## NbSi2 in P6222, aluminum dopant on a niobium site
DFT-PBEsol results
remark: not checked against measurements
formation energy relative to that of Al's most stable site (extreme Nb-rich limit, where a native defect costs no energy): 4.93 eV
formation energy relative to that of Al's most stable site (extreme Si-rich limit, where a native defect costs no energy): 0.00 eV
formation energy relative to that of Al's most stable site (chemical potentials midway between their two extremes): 1.66 eV